Calculated properties

Q: What does r2SCAN give for AgCuNiIn (P4/mmm) (2 + 2 superlattice)?
A: The electronic density of states near the Fermi level (within about 0.4 eV) is 0.398 states/eV per atom.

Task: estimate the PBE result for PbSiGe2 (P3m1).
Answer: electronic density of states near the Fermi level (within about 0.4 eV) 0.153 states/eV per atom

Task: estimate the LDA result for Li2Mg2BiAs (P4mm) (1 + 1 superlattice).
Answer: electronic density of states near the Fermi level (within about 0.4 eV) 0.170 states/eV per atom

Task: estimate the r2SCAN result for PtPdTe2Se2 (Pm).
Answer: electronic density of states near the Fermi level (within about 0.4 eV) 0.363 states/eV per atom

Task: estimate the PBE result for ZrSnS4 (Cmmm).
Answer: electronic density of states near the Fermi level (within about 0.4 eV) 0.110 states/eV per atom

Task: estimate the LDA result for Mg3In3Si2 (Pm).
Answer: electronic density of states near the Fermi level (within about 0.4 eV) 0.373 states/eV per atom

Q: What does revPBE give for Cu3Au-type Ni3Pt?
A: The electronic density of states near the Fermi level (within about 0.4 eV) is 1.509 states/eV per atom, the spin polarization near the Fermi level is -56.21 % and the maximum local spin moment is 0.749 μB.

Q: What does PBE give for FeNi2 (P-6m2)?
A: The electronic density of states near the Fermi level (within about 0.4 eV) is 1.135 states/eV per atom, the spin polarization near the Fermi level is -54.41 % and the maximum local spin moment is 2.501 μB.

Q: What does PBEsol give for HfWC (P3m1)?
A: The electronic density of states near the Fermi level (within about 0.4 eV) is 0.445 states/eV per atom.

Task: estimate the PBE result for GaAlNAs (P3m1).
Answer: electronic density of states near the Fermi level (within about 0.4 eV) 0.141 states/eV per atom

Q: What does PBE give for MoWSi2C4 (P3m1) (1 + 1 superlattice)?
A: The electronic density of states near the Fermi level (within about 0.4 eV) is 0.420 states/eV per atom.

Q: What does r2SCAN give for Ga2NP (P3m1)?
A: The electronic density of states near the Fermi level (within about 0.4 eV) is 0.061 states/eV per atom.

Task: estimate the r2SCAN result for BaNiPdAs2 (P21/m) (1 + 1 superlattice).
Answer: electronic density of states near the Fermi level (within about 0.4 eV) 0.616 states/eV per atom

Q: What does r2SCAN give for LuAuSn (P63mc)?
A: The electronic density of states near the Fermi level (within about 0.4 eV) is 0.133 states/eV per atom.

Task: estimate the LDA result for Co4NiPtCu2 (P2/m) (1 + 1 superlattice).
Answer: electronic density of states near the Fermi level (within about 0.4 eV) 1.250 states/eV per atom, spin polarization near the Fermi level -62.60 % and maximum local spin moment 1.672 μB

Q: What does PBEsol give for Hf2ZrSnH8 (R-3m) (1 + 1 superlattice)?
A: The electronic density of states near the Fermi level (within about 0.4 eV) is 0.272 states/eV per atom.

Task: estimate the r2SCAN result for Ba2TaSnO6 (P4/mmm) (1 + 1 superlattice) (remark: doubtful).
Answer: electronic density of states near the Fermi level (within about 0.4 eV) 0.126 states/eV per atom

Q: What does PBEsol give for AgCuPdSn (Pmn21)?
A: The electronic density of states near the Fermi level (within about 0.4 eV) is 0.357 states/eV per atom.

Q: What does WC give for MnNi3Zn4 (P4/mmm)?
A: The electronic density of states near the Fermi level (within about 0.4 eV) is 0.486 states/eV per atom, the spin polarization near the Fermi level is -23.23 % and the maximum local spin moment is 2.817 μB.

Task: estimate the SCAN result for TaSnC2 (P63mc).
Answer: electronic density of states near the Fermi level (within about 0.4 eV) 0.290 states/eV per atom

Task: estimate the PBEsol result for AlFe2 (Fd-3m).
Answer: electronic density of states near the Fermi level (within about 0.4 eV) 0.979 states/eV per atom, spin polarization near the Fermi level 14.37 % and maximum local spin moment 1.568 μB

Q: What does PBEsol give for ZrTiSiGe (Pm)?
A: The electronic density of states near the Fermi level (within about 0.4 eV) is 0.375 states/eV per atom.

Task: estimate the r2SCAN result for WGe2 (tungsten digermanide) (I4/mmm).
Answer: electronic density of states near the Fermi level (within about 0.4 eV) 0.238 states/eV per atom

Q: What does LDA give for MoWGe2Si2 (P4mm) (1 + 1 superlattice)?
A: The electronic density of states near the Fermi level (within about 0.4 eV) is 0.212 states/eV per atom.

Q: What does r2SCAN give for MgVAsP (P-6m2) (2 + 2 superlattice)?
A: The electronic density of states near the Fermi level (within about 0.4 eV) is 0.301 states/eV per atom, the spin polarization near the Fermi level is -4.63 % and the maximum local spin moment is 1.067 μB.

Task: estimate the rSCAN result for TaNb5C3N3 (P-62m) (2 + 2 superlattice).
Answer: electronic density of states near the Fermi level (within about 0.4 eV) 0.371 states/eV per atom

Q: What does AM05 give for Pt3PdGe4 (Pm)?
A: The electronic density of states near the Fermi level (within about 0.4 eV) is 0.270 states/eV per atom.

Q: What does PBE give for MoWN2 (P3m1) (2 + 2 superlattice)?
A: The electronic density of states near the Fermi level (within about 0.4 eV) is 0.385 states/eV per atom and the largest normal-mode wavenumber at the simulation cell's Brillouin-zone center is 599.6 cm-1.

Q: What does PBE give for TaNbCN (Pmm2) (1 + 1 superlattice)?
A: The electronic density of states near the Fermi level (within about 0.4 eV) is 0.529 states/eV per atom, the Voigt–Reuss–Hill shear modulus is 183.9 GPa, the Young's modulus E in the Hill approximation is 458.2 GPa and the largest normal-mode wavenumber at the simulation cell's Brillouin-zone center is 600.9 cm-1.

Task: estimate the revPBE result for ZrTiN (Pmn21).
Answer: electronic density of states near the Fermi level (within about 0.4 eV) 0.541 states/eV per atom

Q: What does PBE give for MnCrNi2As2 (Pm) (2 + 2 superlattice)?
A: The electronic density of states near the Fermi level (within about 0.4 eV) is 0.730 states/eV per atom, the spin polarization near the Fermi level is -13.88 % and the maximum local spin moment is 2.911 μB.

Q: What does PBE give for PdIrCo4Pt2 (P2/c) (2 + 2 superlattice)?
A: The electronic density of states near the Fermi level (within about 0.4 eV) is 1.136 states/eV per atom, the spin polarization near the Fermi level is -53.07 % and the maximum local spin moment is 1.860 μB.